Simulation summary

CNb$_2$S [P$\bar{6}$m2, #187] by r2SCAN => net magnetization 0.00 μ_B/atom
Ca$_2$S$_5$SnSr$_2$ [C2/m, #12] by r2SCAN => net magnetization 0.00 μ_B/atom
AsCuGeHf [P4/nmm, #129] by r2SCAN => net magnetization 0.00 μ_B/atom
Th2CuCH2 [Immm] by r2SCAN => net magnetization 0.00 μ_B/atom
LiPdSi [Cmcm, #63] by PBE => net magnetization 0.00 μ_B/atom
CuZnGe [F-43m] by PBEsol => net magnetization 0.00 μ_B/atom
BiLi$_3$Te$_3$ [R3c, #161] by r2SCAN+rVV10 => net magnetization 0.00 μ_B/atom
GaPd$_2$V$_2$ [I4/mmm, #139] by PBE => net magnetization 0.00 μ_B/atom
AgCd$_2$GaTe$_4$ [I$\bar{4}$2m, #121] by r2SCAN+rVV10 => net magnetization 0.00 μ_B/atom
MgPbPt [F$\bar{4}$3m, #216] by r2SCAN+rVV10 => net magnetization 0.00 μ_B/atom
ClKO$_6$P$_4$ [P6/mmm, #191] by rev-vdW-DF2 => net magnetization 0.00 μ_B/atom
AlB2-type CaGa$_2$ by r2SCAN => net magnetization 0.00 μ_B/atom